Calculated properties

According to rSCAN, CsRbAgSb [P21/m] has an effective mass of electrons of 0.48 m_0.
At the DFT (LDA) level, CaN6 [Fddd, orthorhombic] (-1.2% biaxial strain in the (100) plane) shows an effective mass of electrons of 0.82 m_0.
At the DFT (r2SCAN) level, Mg2PbBe2Te5 [R3m, rhombohedral] shows an effective mass of electrons of 0.84 m_0.
According to WC, BaSr2MgTe4 [P2/m] (remark: doubtful) has an effective mass of electrons of 0.17 m_0.
At the DFT (PBEsol) level, CaNb2O6 [Pbcn, orthorhombic] (remark: doubtful) shows an effective mass of electrons of 5.84 m_0.
According to AM05, HgZnS2 [R3m] has an effective mass of electrons of 0.08 m_0.
According to DFT (PBEsol), Sr4CdS5 [I4/m] has an effective mass of electrons of 0.33 m_0.
At the DFT (r2SCAN) level, In2BAl5N8 [Cm, monoclinic] shows an effective mass of electrons of 0.28 m_0.
According to LAK, Sc2In2N3F3 [C2, monoclinic] has an effective mass of electrons of 0.41 m_0.
According to mTASK, BeMg3S4 [I-42m] has an effective mass of electrons of 0.43 m_0.
At the HSE06+D3(BJ) level, C5H5BrClN [Pca21, orthorhombic] shows an effective mass of electrons of 3.37 m_0.
According to DFT (r2SCAN), Hf2N2Se [P63/mmc, hexagonal] (-1.6% biaxial strain in the (0001) plane) has an effective mass of electrons of 0.41 m_0.